Computed values

bare (100)-oriented Ge surface reconstructed into a p(2×2) pattern of tilted dimers, reaction SiH4 → SiH3* + H*, supercell area 1.28 nm², p_gas = 10 Pa; transition-state theory on rev-vdW-DF2//r²SCAN+rVV10 (remark: this method missed its lab check on sticking probabilities; a lower path may exist); Arrhenius activation energy for reaction from the adsorbed state (250 °C) 0.62 eV; log10(k/s⁻¹) from the adsorbed state at 250 °C 6.2; log10 kr (reverse reaction, kr in s⁻¹) at 250 °C -2.1; base-10 logarithm of the per-site forward rate in s⁻¹ at 250 °C, assuming no reverse reaction -1.7